First-principles data

a free-standing (001) film of 6 cation layers cut from monoclinic (P21/c) ZrO2, 2×1 cell, bare, doped with 1 Mg for Zr and 1 O vacancy per 54 Å² cell, dopants in the outermost cation layer / r2SCAN+rVV10 (remark: not checked against measurements) / average bond-vector change from doping in cation layer 1, counting from the doped side: 0.49 Å / average bond-vector change from doping in cation layer 2, counting from the doped side: 0.23 Å / average bond-vector change from doping in cation layer 3, counting from the doped side: 0.06 Å / average bond-vector change from doping in cation layer 4, counting from the doped side: 0.03 Å / average bond-vector change from doping in cation layer 5, counting from the doped side: 0.01 Å / average bond-vector change from doping in cation layer 6, counting from the doped side: 0.01 Å
substrate-free ZrO2 film 6 cation layers thick, cut parallel to the (001) plane of the monoclinic P21/c crystal, bare 2×1 supercell of 54 Å² with 2 La substituting for Zr and 1 O vacancy, dopants in cation layer 2 from the surface / r2SCAN+rVV10 (remark: not checked against measurements; includes a lasting rearrangement of the host) / average bond-vector change from doping in cation layer 1, counting from the doped side: 0.75 Å / average bond-vector change from doping in cation layer 2, counting from the doped side: 0.52 Å / average bond-vector change from doping in cation layer 3, counting from the doped side: 0.11 Å / average bond-vector change from doping in cation layer 4, counting from the doped side: 0.04 Å / average bond-vector change from doping in cation layer 5, counting from the doped side: 0.01 Å / average bond-vector change from doping in cation layer 6, counting from the doped side: 0.01 Å